DFT results

* orthorhombic VCdLiO₄ (Cmcm, #63): r2SCAN density ρ 4.53 g/cm³, energy relative to competing phases -10 meV per atom, atomisation energy per atom 4.91 eV/atom
* rhombohedral FeMnBa₂O₆ (R3̄m, #166): r2SCAN density ρ 6.22 g/cm³, energy relative to competing phases 5 meV per atom, atomisation energy per atom 5.34 eV/atom
* monoclinic Cr₂TlF₇ (C2/m, #12): r²SCAN+rVV10 density ρ 5.03 g/cm³, energy relative to competing phases 36 meV per atom, atomisation energy per atom 4.49 eV/atom
* orthorhombic Ga₄FeMo (F222, #22): r2SCAN density ρ 8.16 g/cm³, energy relative to competing phases 114 meV per atom, atomisation energy per atom 3.66 eV/atom, DOS at the Fermi level 0.25 per eV per atom
* orthorhombic CdPb₂O₂Br₂ (Cmc2₁, #36): r²SCAN+rVV10 density ρ 7.10 g/cm³, energy relative to competing phases 18 meV per atom, atomisation energy per atom 3.57 eV/atom
* rhombohedral CrNiRbCl₆ (R3, #146): r²SCAN+rVV10 density ρ 3.23 g/cm³, energy relative to competing phases 172 meV per atom, atomisation energy per atom 3.39 eV/atom
* monoclinic Fe₂LiF₆ (C2, #5): r²SCAN+U density ρ 3.96 g/cm³, energy relative to competing phases 16 meV per atom
* orthorhombic RhLaSb (Pnma, #62): r2SCAN density ρ 8.56 g/cm³, energy relative to competing phases -13 meV per atom, atomisation energy per atom 5.07 eV/atom, DOS at the Fermi level 0.75 per eV per atom
* monoclinic RuMnBr₅ (C2, #5): r²SCAN+U+rVV10 density ρ 4.70 g/cm³, energy relative to competing phases 59 meV per atom
* trigonal Co₂TeO₆ (P312, #149): r²SCAN+U density ρ 6.02 g/cm³, energy relative to competing phases 53 meV per atom
* trigonal CoSrTeO₆ (P312, #149): r2SCAN density ρ 5.16 g/cm³, energy relative to competing phases -26 meV per atom, atomisation energy per atom 4.57 eV/atom
* trigonal Ni₂KTe₃ (P3̄m1, #164): r2SCAN density ρ 5.27 g/cm³, energy relative to competing phases 29 meV per atom, atomisation energy per atom 3.27 eV/atom
* Na4O(OH)2 (C2/m): r²SCAN+rVV10 density ρ 2.03 g/cm³, energy relative to competing phases 57 meV per atom, atomisation energy per atom 3.36 eV/atom
* rhombohedral Ti₂Mg₂C (R3̄m, #166), spin polarization neglected: r2SCAN density ρ 3.11 g/cm³, atomisation energy per atom 4.53 eV/atom, DOS at the Fermi level 0.40 per eV per atom
* cubic PdGdTe (F4̄3m, #216): PBE density ρ 8.54 g/cm³, energy relative to competing phases 201 meV per atom, atomisation energy per atom 4.24 eV/atom, DOS at the Fermi level 1.15 per eV per atom
* Ruddlesden–Popper Co₂Sr₃O₅Cl₂: r²SCAN+rVV10 density ρ 4.91 g/cm³, atomisation energy per atom 5.08 eV/atom
* monoclinic C₃H₆PN (P2₁/m, #11): r²SCAN+D4 density ρ 1.10 g/cm³, energy relative to competing phases 220 meV per atom
* MnGeO₃ ilmenite: r²SCAN+U+rVV10 density ρ 5.61 g/cm³, energy relative to competing phases -17 meV per atom; vs experimental value: MnGeO3 (orthopyroxene (enstatite type), Pbca): density = 4.777 g/cm³ (X-ray lattice constants)
* cubic Ru₂MnV (Fm3̄m, #225): PBE density ρ 9.45 g/cm³, energy relative to competing phases -1 meV per atom, atomisation energy per atom 5.84 eV/atom, DOS at the Fermi level 0.76 per eV per atom
* tetragonal BiTi (P4/nmm, #129): PBE density ρ 8.36 g/cm³, energy relative to competing phases 5 meV per atom, atomisation energy per atom 4.09 eV/atom, DOS at the Fermi level 0.74 per eV per atom
* C40 NbSi₂ (P6₂22, #180): r2SCAN density ρ 5.67 g/cm³, energy relative to competing phases -124 meV per atom, DOS at the Fermi level 0.34 per eV per atom; vs experimental value: density = 5.7 g/cm³ (hexagonal, 298 K)
* cubic InZrAg₂ (Fm3̄m, #225): r2SCAN density ρ 9.08 g/cm³, energy relative to competing phases 60 meV per atom, atomisation energy per atom 3.61 eV/atom, DOS at the Fermi level 0.36 per eV per atom
* hexagonal PbHf₃C₂ (P6₃/mmc, #194): r2SCAN density ρ 13.20 g/cm³, energy relative to competing phases -31 meV per atom, atomisation energy per atom 7.06 eV/atom, DOS at the Fermi level 0.25 per eV per atom
* trigonal Hf₂BCl₂ (P3̄m1, #164): r²SCAN+rVV10 density ρ 7.83 g/cm³, energy relative to competing phases -83 meV per atom, atomisation energy per atom 6.08 eV/atom, DOS at the Fermi level 0.20 per eV per atom